Simulation summary

Formula, Space group, Method, Result
Y4Ga12Ge, Im-3m, r2SCAN, electron occupation of the 4s subshell per germanium atom 1.5; occupied Ge 4s band centre relative to E_F -7.86 eV; electron occupation of the 4p subshell per germanium atom 2.5; occupied Ge 4p band centre relative to E_F -3.99 eV
SrCuZn6, P4/mmm, r2SCAN, electron occupation of the 3d subshell per copper atom 9.8; occupied Cu 3d band centre relative to E_F -3.32 eV; electron occupation of the 3d subshell per zinc atom 10; occupied Zn 3d band centre relative to E_F -7.39 eV
KSnVTe4, Pm, r2SCAN+rVV10, electron occupation of the 3p subshell per potassium atom 6.0; occupied K 3p band center relative to the valence band maximum -14.52 eV; electron occupation of the 5s subshell per tin atom 1.5; occupied Sn 5s band center relative to the valence band maximum -7.35 eV; electron occupation of the 5p subshell per tin atom 2.2; electron occupation of the 3d subshell per vanadium atom 3.8
ZnNb6S8, P-3, r2SCAN, electron occupation of the 3d subshell per zinc atom 10; occupied Zn 3d band centre relative to E_F -6.52 eV; electron occupation of the 4d subshell per niobium atom 4.2; occupied Nb 4d band centre relative to E_F -3.04 eV; electron occupation of the 3p subshell per sulfur atom 4.5; occupied S 3p band centre relative to E_F -4.48 eV